Computed values

At the rev-vdW-DF2//r²SCAN+rVV10 level, HfI$_4$ adsorbed on OH-terminated amorphous SiO$_2$ (4.1 OH nm⁻²) (adsorbed as the whole molecule, 0.69 per square nanometre) (remark: the same calculation in r2SCAN+rVV10 missed its lab check; one small patch, and a learned potential made the glass; the surface is metastable, as it has a lower form) shows an E$_{slab}$+ads − E$_{slab}$ − E$_{ads}$,free of -1.10 eV.